Simulation summary

compound; case; functional; remark; result
amorphous oxide of Ga and Zn in the atomic ratio 1:1; "O atom (bonded to 1 Ga and 2 Zn; to 1 Ga and 3 Zn without the defect; 2.85 Å from the defect) at an O vacancy holding one H (charge -1; as H on metal; the missing O was bonded to 1 Ga and 2 Zn; nearest metals Zn at 1.5 Å, Zn at 2.1 Å, Ga at 2.7 Å, Ga at 2.9 Å and Ga at 3.4 Å)"; r2SCAN meta-GGA; "such values missed their lab check; a learned potential made the glass; metals trap two of the electrons"; "C_Q (e²qQ/h) of ¹⁷O 4.81 MHz; quadrupolar asymmetry 0.41"
amorphous InGaZnO_x (In/Ga/Zn molar ratio 2/1/3); "O atom (bonded to 2 In, 1 Ga and 1 Zn; 3.16 Å from the defect) at an O vacancy (charge +2; the missing O was bonded to 3 In and 1 Zn; nearest metals In at 2.1 Å, In at 2.4 Å, In at 2.7 Å, Zn at 2.8 Å and Zn at 3.4 Å)"; LAK on r2SCAN geometries; "such values missed their lab check; a learned potential made the glass; includes a lasting rearrangement of the glass"; C_Q (e²qQ/h) of ¹⁷O 1.55 MHz
amorphous InGaZnO_x (In/Ga/Zn molar ratio 1/3/2); "O atom (bonded to 2 Ga and 1 Zn; 2.90 Å from the defect) at an O vacancy (charge 0; the missing O was bonded to 2 Ga and 1 Zn; nearest metals Ga at 1.5 Å, Ga at 1.5 Å, Zn at 2.0 Å, Ga at 2.9 Å and Zn at 3.5 Å)"; HSE06 on r2SCAN geometries; "such values missed their lab check; a learned potential made the glass"; C_Q (e²qQ/h) of ¹⁷O 5.69 MHz
amorphous oxide of In and Ga in the atomic ratio 2:1; "O atom (bonded to 3 In and 1 Ga; 2.27 Å from the defect) at an O vacancy holding one H (charge -1; as H on metal; the missing O was bonded to 4 In; nearest metals In at 2.0 Å, In at 2.2 Å, In at 2.4 Å, In at 2.6 Å and Ga at 3.4 Å)"; HSE06 on r2SCAN geometries; "such values missed their lab check; a learned potential made the glass; it may ionize in a larger cell; metals trap two of the electrons, and in HSE06 such forms are almost never as stable as charge +1; includes a lasting rearrangement of the glass"; C_Q (e²qQ/h) of ¹⁷O 2.64 MHz
amorphous InGaZnO_x (In/Ga/Zn molar ratio 1/1/2); "O atom (bonded to 1 In, 1 Ga and 2 Zn; 3.23 Å from the defect) at interstitial H (charge +1; as a hydroxyl; nearest metals Zn at 2.4 Å, Zn at 2.6 Å, Zn at 2.8 Å, Ga at 2.9 Å and In at 3.0 Å)"; HSE06 on r2SCAN geometries; "such values missed their lab check; a learned potential made the glass; includes a lasting rearrangement of the glass"; C_Q (e²qQ/h) of ¹⁷O 4.29 MHz
amorphous oxide of In and Zn in the atomic ratio 5:1; "O atom (bonded to 4 In; 3.61 Å from the defect) at an O vacancy holding two H (charge +2; as one H on metal and a hydroxyl; the missing O was bonded to 2 In and 1 Zn; nearest metals Zn at 1.9 Å, In at 2.3 Å, In at 2.5 Å, Zn at 2.7 Å and In at 3.4 Å)"; r2SCAN meta-GGA; "such values missed their lab check; a learned potential made the glass"; "C_Q (e²qQ/h) of ¹⁷O -2.88 MHz; quadrupolar asymmetry 0.49"
amorphous In-Ga-Zn oxide (In:Ga:Zn = 3:1:1); "O atom (bonded to 3 In and 1 Ga; 2.77 Å from the defect) at an O vacancy holding two H (charge +2; as one H on metal and a hydroxyl; the missing O was bonded to 4 In; nearest metals In at 2.1 Å, In at 2.5 Å, In at 2.6 Å, In at 3.1 Å and In at 3.7 Å)"; HSE06 on r2SCAN geometries; "such values missed their lab check; a learned potential made the glass"; C_Q (e²qQ/h) of ¹⁷O -2.84 MHz
amorphous InGaZnO_x (In/Ga/Zn molar ratio 1/4/1); "O atom (neighbours Ga at 1.95 Å (which has 4 O), Ga at 2.02 Å (5 O), Zn at 2.03 Å (4 O), Ga at 2.09 Å (5 O); 2.08 Å from the defect) at an O vacancy holding one H (charge -1; as H on metal; the missing O was bonded to 1 In, 1 Ga and 2 Zn; nearest metals Zn at 1.9 Å, Zn at 2.0 Å, Ga at 2.2 Å, In at 2.2 Å and Ga at 3.4 Å)"; r2SCAN meta-GGA; "such values missed their lab check; a learned potential made the glass; metals trap two of the electrons, and in HSE06 such forms are almost never as stable as charge +1; includes a lasting rearrangement of the glass"; "C_Q (e²qQ/h) of ¹⁷O 1.82 MHz; quadrupolar asymmetry 0.30"
amorphous InGaZnO_x (In/Ga/Zn molar ratio 2/3/1); O atom (bonded to 2 In, 1 Ga and 1 Zn at 1.92 to 2.36 Å), quenched sample no. 6, free of defects; HSE06 on r2SCAN geometries; "such values missed their lab check; a learned potential made the glass; the sign means little, as η is near 1"; C_Q (e²qQ/h) of ¹⁷O 1.31 MHz
amorphous oxide of In and Zn in the atomic ratio 1:2; "O atom (bonded to 2 In and 3 Zn; to 2 In and 2 Zn without the defect; 3.61 Å from the defect) at an O vacancy holding two H (charge 0; as two H on metals; the missing O was bonded to 1 In and 3 Zn; nearest metals Zn at 1.9 Å, Zn at 2.0 Å, In at 2.1 Å, Zn at 2.7 Å and Zn at 2.9 Å)"; LAK on r2SCAN geometries; "such values missed their lab check; a learned potential made the glass"; C_Q (e²qQ/h) of ¹⁷O -1.98 MHz
amorphous oxide of In and Zn in the atomic ratio 1:3; "O atom (neighbours Zn at 2.05 Å (which has 4 O), In at 2.07 Å (5 O), In at 2.15 Å (5 O), In at 2.39 Å (5 O); 3.62 Å from the defect) at an O vacancy holding one H (charge -1; as H on metal; the missing O was bonded to 2 In and 2 Zn; nearest metals Zn at 1.9 Å, In at 1.9 Å, Zn at 2.1 Å, In at 2.4 Å and Zn at 2.7 Å)"; LAK on r2SCAN geometries; "such values missed their lab check; a learned potential made the glass; it may ionize in a larger cell; metals trap two of the electrons, and in HSE06 such forms are almost never as stable as charge +1"; "C_Q (e²qQ/h) of ¹⁷O 3.01 MHz; quadrupolar asymmetry 0.52"
amorphous In-Ga oxide (In:Ga = 1:2); O atom (bonded to 1 In and 2 Ga at 1.83 to 2.12 Å), defect-free, quenched sample 6; r2SCAN meta-GGA; "such values missed their lab check; a learned potential made the glass"; "C_Q (e²qQ/h) of ¹⁷O 4.74 MHz; quadrupolar asymmetry 0.60"
amorphous In-Ga oxide (In:Ga = 1:5); "O atom (bonded to 3 Ga; 2.90 Å from the defect) at interstitial H (charge -1; as H on metal; nearest metals Ga at 1.6 Å, In at 2.0 Å, In at 3.3 Å, Ga at 3.4 Å and Ga at 3.5 Å)"; r2SCAN meta-GGA; "such values missed their lab check; a learned potential made the glass; usually not the lowest form at this charge"; "C_Q (e²qQ/h) of ¹⁷O 6.52 MHz; quadrupolar asymmetry 0.27"
amorphous InGaZnO_x (In/Ga/Zn molar ratio 3/2/1); "O atom (neighbours In at 2.06 Å (which has 5 O), In at 2.09 Å (5 O), In at 2.10 Å (6 O); 2.58 Å from the defect) at an O vacancy holding one H (charge -1; as H on metal; the missing O was bonded to 3 In; nearest metals In at 1.9 Å, In at 2.0 Å, In at 2.4 Å, In at 3.0 Å and Ga at 3.5 Å)"; r2SCAN meta-GGA; "such values missed their lab check; a learned potential made the glass; metals trap two of the electrons, and in HSE06 such forms are almost never as stable as charge +1; the sign means little, as η is near 1"; "C_Q (e²qQ/h) of ¹⁷O -3.59 MHz; quadrupolar asymmetry 0.84"
amorphous oxide of Ga and Zn in the atomic ratio 2:1; "O atom (neighbours Ga at 1.86 Å (which has 4 O), Zn at 1.96 Å (2 O), Zn at 1.98 Å (5 O); 3.47 Å from the defect) at an O vacancy holding one H (charge -1; as H on metal; the missing O was bonded to 2 Ga and 1 Zn; nearest metals Ga at 1.4 Å, Zn at 1.8 Å, Ga at 2.2 Å, Ga at 3.1 Å and Ga at 3.2 Å)"; r2SCAN meta-GGA; "such values missed their lab check; a learned potential made the glass; metals trap two of the electrons"; "C_Q (e²qQ/h) of ¹⁷O 4.02 MHz; quadrupolar asymmetry 0.48"
amorphous oxide of In and Zn in the atomic ratio 1:5; "O atom (bonded to 2 In and 2 Zn; 3.24 Å from the defect) at an O vacancy (charge +2; the missing O was bonded to 1 In and 3 Zn; nearest metals Zn at 2.4 Å, Zn at 2.5 Å, Zn at 2.7 Å, Zn at 3.1 Å and In at 3.1 Å)"; LAK on r2SCAN geometries; "such values missed their lab check; a learned potential made the glass; includes a lasting rearrangement of the glass"; C_Q (e²qQ/h) of ¹⁷O 3.61 MHz